Computed values

Task: estimate the rev-vdW-DF2 on r2SCAN+rVV10 geometries result for Ca adatom on a free-standing 1H-MoSe2 monolayer with a V_Se2 column vacancy (top and bottom Se of the same column missing) (remark: the same calculation in r2SCAN+rVV10 missed its lab check).
Answer: −ΔE_ads at the most stable site, relative to the free atom 3.08 eV, transition-state energy for penetration relative to the free atom 0.67 eV, lowest-energy-site energy with respect to an adatom on the pristine monolayer -2.06 eV and energy at the through-sheet saddle point with respect to an adatom on the defect-free sheet 1.69 eV

Task: estimate the r2SCAN ΔSCF on HSE06 geometries result for an Al atom (bonded to 5 O at 1.78 to 1.98 Å; bonded to the added O; 1.6 Å into the amorphous Al2O3 from the interface) at an As dangling bond (backed by one Al, one Ga and one In) with added OH (charge 0; 0.6 Å into the In0.5Ga0.5As from the interface) in a stack of Al2O3/As-terminated In0.5Ga0.5As(001) (remark: atoms' shifts narrowly missed their lab check; one small model of the interface; the alloy is an ordered stand-in; the frozen core made Al's shifts 12% off in test molecules).
Answer: Al 2p core-level shift (CLS) referenced to the same atom in the defect-free cell 0.39 eV

Q: What does DLPNO-CCSD(T)/CBS//B3LYP-D4 plus ωB97M-V/SMD solvation give for the aqueous reaction HOCl + SiH2(OH)(PH2) → HCl + SiH2(OH)(OPH2) (undissociated molecules at 1 mol/L in pure water, no explicit solvent) (remark: checked against only a few measurements)?
A: The reaction Gibbs energy Δ_rG at 25 °C is -313.9 kJ/mol.

Q: What does HSEsol give for an As–Ga defect pair (AsSi–GaSi) in alpha-quartz silica [No. 154] (lowest-energy configuration for each charge state) (remark: the supercell may bias an open shell's anisotropy; not checked against measurements)?
A: The strain derivative of the defect formation energy, dE_f/dε, for biaxial tension in the (001) plane, q = +1, E_F at the VBM is 15 meV/%, the strain sensitivity of the defect formation energy under [100] uniaxial tensile stress, signed minimum over orientations (q = +1, Fermi level at VBM) is -2 meV/% and the maximum strain derivative of the defect formation energy over orientations, uniaxial tension along [100], charge state +1, Fermi level at the VBM is 23 meV/%.